formula & space group & case & method & remark & result \\
\hline
substitutional Cl at the O site in amorphous InGaZnO$_4$ quenched at 3 K/ps & - & mean over sites, Fermi level at the conduction band minimum, against ½Cl$_2$ and ½O$_2$ & DD-PBE0 & a learned potential made the glass; not checked against measurements & E^f (q = +1) 2.23 eV \\
orthorhombic Pca2_1 Hf$_{0.5}$Zr$_{0.5}$O$_2$ with Al and Sc on 3.12% and 3.12% of the cation sites and compensating V_O on 1.56% of the O sites & - & zero stress, one Hf$_{15}$Zr$_{15}$AlScO$_{63}$ special quasirandom structure (SQS) & r²SCAN+rVV10 & not checked against measurements & B$_H$ 208 GPa; G$_{VRH}$ 104 GPa \\
a single Mn adatom at a close-packed step of Cu(100) & - & - & transition-state theory on r²SCAN+rVV10 & this method missed its lab check on barriers & hopping rate per path along the step edge, at its foot, at 25 °C 4.3e+07 s⁻¹; hopping rate per path along the step edge, at its foot, at 100 °C 4.1e+08 s⁻¹; hopping rate per path along the step edge, at its foot, at 250 °C 5.3e+09 s⁻¹; hopping rate per path along the step edge, at its foot, at 400 °C 2.2e+10 s⁻¹ \\
Si(100)-2×1:Cl, with a single Cl on every dimer atom & - & reaction BuSH → SBu* + H* (by S-H scission, opening one of the surface's Si-Si bonds; BuSH = butanethiol), cell footprint 1.18 nm² & r²SCAN+rVV10 & - & length of the H-Si bond created by the reaction, measured in the product 1.49 Å; length of the S-Si bond created by the reaction, measured in the product 2.12 Å \\
bare Mo(110) & - & tricarbonyl(cycloheptatriene)molybdenum adsorbed on a full inhibitor layer of pyridine (bound by pyridine → C5H4N* + ½ H2; 4.6 per nm²), less one molecule per cell,, 1.54 nm² cell & transition-state theory on optB88-vdW//r²SCAN+rVV10 & not checked against measurements; with estimated vibrations & Arrhenius activation energy E$_a$,des for desorption of the intact molecule, T = 250 °C 0.80 eV; log10 of the molecular desorption rate constant in s⁻¹ at 150 °C 8.4; log10 of the molecular desorption rate constant in s⁻¹ at 250 °C 10.2; log10 of the molecular desorption rate constant in s⁻¹ at 350 °C 11.4 \\
zinc-blende gallium phosphide & F-43m, #216 & gallium vacancies, N$_{defect}$ = 1e20 cm^-3, charge state -3, free-carrier scattering omitted & PBEsol (partly with r²SCAN force constants) + T-matrix and Boltzmann transport & the same calculation in r2SCAN missed its lab check on dopants that give free carriers; the defect's scattering is probably a little low; the change in the bonds probably reaches beyond the atoms calculated; from a small supercell, whose images affect the defect strongly; a lower structure may have been missed; this charge state may not be the stable one & lattice thermal conductivity κ$_L$ at room temperature for a boundary mean free path of 20 nm 5.22 W/m-K; lattice thermal conductivity κ$_L$ at room temperature for a boundary mean free path of 100 nm 9.38 W/m-K; lattice thermal conductivity κ$_L$ at room temperature for a boundary mean free path of 1000 nm 16.0 W/m-K \\
reaction Co(acac)3* → Co(CH3C(O)CHC(CH2)O)(acac)2* + H* on Al/Co-terminated CoAl(110) & - & acac: acetylacetonate & rev-vdW-DF2 & this method missed its lab check & activation barrier relative to the adsorbed reactant 0.17 eV; saddle-point energy with respect to the gaseous reactant -2.08 eV \\
H-covered Al(111) at a coverage of 7.3 H atoms/nm², starting from the clean surface & - & removal of one surface atom as AlH3(g), simulation cell with a 0.83 nm² cross-section parallel to the surface & RPBE//r²SCAN+rVV10 & not checked against measurements; a rebuilt layer, which a real surface needn't reach; an upper bound & removal energy of the most easily removed site found, with surface species providing any ligands 1.17 eV \\
gaseous ScCl3 & - & name: scandium trichloride & B2GP-PLYP-D3(BJ)//ωB97X-D3(BJ) & not checked against measurements & vertical ionization potential 11.50 eV; IE_ad 10.95 eV; vertical electron affinity 1.54 eV; adiabatic EA 1.79 eV; vertical detachment energy of the anion 2.06 eV \\
wurtzite-structure GaN alloyed with Sc at 25% cation-site occupancy, Sc atoms filling entire columns along c & - & Ga$_{36}$Sc$_{12}$N$_{48}$ supercell, zero stress & DFT-HSE06 & not checked against measurements & kt2 (electromechanical coupling) 5.7 % \\
amorphous indium gallium zinc oxide with an atomic ratio of In:Ga:Zn = 1:3:2 & - & hydroxyl's O at an O vacancy holding two H (charge +2) & HSE06 ΔSCF on r²SCAN geometries & a learned potential made the glass; some sites include a lasting rearrangement of the glass & 1σ of the O 1s CLS (N = 6 sites) 0.57 eV \\
single H substituting for one O in amorphous In–Zn oxide of composition In:Zn = 5:1 & - & site-averaged value & DFT-r2SCAN & a learned potential made the glass; not checked against measurements; only 10 of 21 sites gave a value; in r2SCAN it would probably ionise first at most sites & easiest single-hop barrier for hydrogen migration among the metal cations, charge state +1 1.53 eV \\